Calculated properties

TiNb5W2Al4 (I4mm), +1.2% shear strain between [110] and [001]; mTASK; DOS within ~0.4 eV of EF 0.612 states/eV per atom